When In6Ti5(001) surface [Immm] (19.8 Å film) is calculated with PBEsol, the electronic DOS in a window of about ±0.2 eV centered on the Fermi energy is 0.991 states/eV per atom.
When GeIrMg(100) surface [P4/nmm] (6.1 Å film) is calculated with HSE12, the electronic DOS in a window of about ±0.2 eV centered on the Fermi energy is 0.375 states/eV per atom.
When NSc2(001) surface [I41/amd] (9.5 Å film) is calculated with r2SCAN, the electronic DOS in a window of about ±0.2 eV centered on the Fermi energy is 0.988 states/eV per atom.
When Pt3Rh(100) surface [I4/mmm] (7.8 Å film) is calculated with r²SCAN+SOC, the electronic DOS in a window of about ±0.2 eV centered on the Fermi energy is 1.486 states/eV per atom.
We ran HSE06 on Ga2MoTi2 [P4/mbm] and found that its electronic DOS in a window of about ±0.2 eV centered on the Fermi energy is 0.478 states/eV per atom.
We ran HSE12s on a (010) film of La6Ag5Al (about 8 Å thick ({110} on the underlying cubic axes)) and found that its electronic DOS in a window of about ±0.2 eV centered on the Fermi energy is 0.821 states/eV per atom.
We ran HSE12s+SOC on a (100)-oriented slab of CGa2La2Ru2 (about 13 Å thick (on the ordered crystal's own axes), with In for the outermost Ga) and found that its electronic DOS in a window of about ±0.2 eV centered on the Fermi energy is 0.488 states/eV per atom.
When Se4V3 [C2/m] is calculated with LDA (remark: not the ground state), the electronic DOS in a window of about ±0.2 eV centered on the Fermi energy is 0.562 states/eV per atom, the degree of spin polarisation around EF is 11.24 % and the largest atomic spin magnetic moment is 1.673 Bohr magnetons.
When AlCu2LaMg(100) surface [I-4m2] (8.3 Å film) is calculated with HSE06 (remark: doubtful), the electronic DOS in a window of about ±0.2 eV centered on the Fermi energy is 0.649 states/eV per atom.
We ran r2SCAN on the (11-20) surface of Ti4GaSn [P-6m2] (9.2 Å film) and found that its electronic DOS in a window of about ±0.2 eV centered on the Fermi energy is 1.084 states/eV per atom.
When InPd3(311) surface [Pm-3m] (7.2 Å film) is calculated with PBEsol, the electronic DOS in a window of about ±0.2 eV centered on the Fermi energy is 0.836 states/eV per atom.
We ran r2SCAN on ordered InP0.5Sb0.5(110) surface [Amm2] (3.6 Å film) and found that its electronic DOS in a window of about ±0.2 eV centered on the Fermi energy is 0.345 states/eV per atom.
When ordered Mg0.8Zn0.2Ag(110) surface [P4/mmm] (6.9 Å film) is calculated with vdW-DF-cx, the electronic DOS in a window of about ±0.2 eV centered on the Fermi energy is 0.342 states/eV per atom.
When Co3Ga2V(110) surface [P4/mmm] (5.7 Å film) is calculated with r2SCAN (remark: doubtful), the electronic DOS in a window of about ±0.2 eV centered on the Fermi energy is 0.417 states/eV per atom, the degree of spin polarisation around EF is 17.91 % and the largest atomic spin magnetic moment is 1.750 Bohr magnetons.
When Ca3In3PdSn2 [P-62m] is calculated with PBEsol, the electronic DOS in a window of about ±0.2 eV centered on the Fermi energy is 0.285 states/eV per atom, the Hill-averaged shear modulus GH is 32.91 GPa, the modulus of elasticity (Hill average) is 82.27 GPa, the elastic tensor component C11 is 91.90 GPa, the elastic tensor component C12 is 37.39 GPa and the elastic tensor component C13 is 36.79 GPa.
When Br2I4NbRb2 [C2/m] is calculated with BEEF-vdW (remark: doubtful: a missing or small moment may come from starting with too little spin, or none), the electronic DOS in a window of about ±0.2 eV centered on the Fermi energy is 1.130 states/eV per atom.
When IrLaRhSb2(100) surface [P4/nmm] (6.8 Å film) is calculated with vdW-DF-cx, the electronic DOS in a window of about ±0.2 eV centered on the Fermi energy is 0.813 states/eV per atom.
We ran r2SCAN on Ge2MnRhSr(100) surface [I-4m2] (8.2 Å film) and found that its electronic DOS in a window of about ±0.2 eV centered on the Fermi energy is 0.469 states/eV per atom, its degree of spin polarisation around EF is 7.11 % and its largest atomic spin magnetic moment is 3.685 Bohr magnetons.
We ran r²SCAN+rVV10 on AgBa2Sr(010) surface [Pnma] (5.5 Å film) and found that its electronic DOS in a window of about ±0.2 eV centered on the Fermi energy is 1.200 states/eV per atom.
We ran r²SCAN+D3(BJ)-ATM on the (10-10) surface of TiCu2 [P6/mmm] (14.5 Å film) and found that its electronic DOS in a window of about ±0.2 eV centered on the Fermi energy is 0.741 states/eV per atom.
When C3Ta2V2 [C2/m] is calculated with r²SCAN+SOC, the electronic DOS in a window of about ±0.2 eV centered on the Fermi energy is 0.491 states/eV per atom.
We ran LDA on ordered W0.5Mo0.5Ge [P-6m2] and found that its electronic DOS in a window of about ±0.2 eV centered on the Fermi energy is 0.342 states/eV per atom and its ⟨vF⟩ is 4.387 10⁵ m/s.
We ran HISS on a (100)-oriented slab of FeRuTi6 (about 11 Å thick ({110} on the underlying tetragonal axes), with Co for the outermost Fe) and found that its electronic DOS in a window of about ±0.2 eV centered on the Fermi energy is 0.656 states/eV per atom.
When IrSnSrZn [R3m] is calculated with mBEEF, the electronic DOS in a window of about ±0.2 eV centered on the Fermi energy is 0.288 states/eV per atom and the ⟨vF⟩ is 6.114 10⁵ m/s.
When Mn3N [P-6m2] is calculated with HSE06, the electronic DOS in a window of about ±0.2 eV centered on the Fermi energy is 0.424 states/eV per atom and the ⟨vF⟩ is 4.362 10⁵ m/s.
We ran r2SCAN on the (110) surface of NbCr [Pm-3m] (4.3 Å film) and found that its electronic DOS in a window of about ±0.2 eV centered on the Fermi energy is 1.000 states/eV per atom, its degree of spin polarisation around EF is -23.59 % and its largest atomic spin magnetic moment is 2.536 Bohr magnetons.
We ran HSE06 on FePd3Ti4 [P4/mmm] and found that its electronic DOS in a window of about ±0.2 eV centered on the Fermi energy is 0.605 states/eV per atom.
When GaPdSc(11-20) surface [P-6m2] (13.1 Å film) is calculated with HSEsol, the electronic DOS in a window of about ±0.2 eV centered on the Fermi energy is 0.455 states/eV per atom.
When the (010) surface of Ti2HfMoC4 [C2/m] (4.6 Å film) is calculated with r2SCAN, the electronic DOS in a window of about ±0.2 eV centered on the Fermi energy is 0.428 states/eV per atom.
We ran HISS on a (11-20)-oriented slab of B4CaNb (about 8 Å thick) and found that its electronic DOS in a window of about ±0.2 eV centered on the Fermi energy is 0.294 states/eV per atom.
We ran HSEsol on Ga4HfV2(101) surface [I4/mmm] (4.0 Å film) and found that its electronic DOS in a window of about ±0.2 eV centered on the Fermi energy is 0.753 states/eV per atom.
When the (110) surface of ScZrPtPd [F-43m] (7.0 Å film) is calculated with r²SCAN+SOC, the electronic DOS in a window of about ±0.2 eV centered on the Fermi energy is 0.608 states/eV per atom.